DFT results

Calculations on ZrMnCoGe in F-43m (on the lattice of TiMnCoGe) with DFT (r2SCAN) yield a largest spin moment on one atom of 0.000 μB.
Calculations on ordered MnS0.75Se0.25 in Cm (cell parameters taken from Cd4S3Se) with TASK yield a largest spin moment on one atom of 4.625 μB.
With DFT (PBEsol), we obtain for GdGaO3 (gadolinium orthogallate) in R-3c a largest spin moment on one atom of 6.858 μB.
Calculations on MnAuCsTe2 in Cmme with LMBJ (remark: not the ground state) yield a largest spin moment on one atom of 4.221 μB.
With PBEsol+SOC, we obtain for RuCaO4 in I4_1/a (+1% equibiaxial strain in (001), other strain components zero) a largest spin moment on one atom of 0.970 μB and a largest orbital moment on one atom, in size of 0.052 μB.
Calculations on MoCs2F5 in P4/mmm (+1.5% equibiaxial strain in (001), other strain components zero) with hybrid DFT (HSE06) (remark: not the ground state) yield a largest spin moment on one atom of 1.969 μB, an energy relative to the unstrained cell of 1.177 meV/atom and a mean in-plane stress, positive in tension of 0.502 GPa.
With PBEsol+U, we obtain for CdLa2VO6 in R-3 (on the lattice of MgLa2VO6) a largest spin moment on one atom of 0.934 μB.
Calculations on OsHCl6 in C2/m (at 2 gigapascals) with DFT (LDA) yield a largest spin moment on one atom of 1.289 μB.